Calculated properties

Task: estimate the B3LYP-D4/C-PCM result for the first intermediate in the aqueous cleavage of the Hf-N bond of HfF3-NHHf(OH)3 (a cluster model of the oxidised surface of a nitride of Hf) by HF2⁻ (3 further explicit waters, etchant at 1 mol/L, a path on which the metal first binds the new group; at this point: with the bond whole and a new group other than water on the metal).
Answer: Hf-N bond distance (bond to the leaving group) 2.325 Å, new Hf–O bond length 2.093 Å and angle θ between the newly formed bond and the bond to the leaving group (LG) 91 °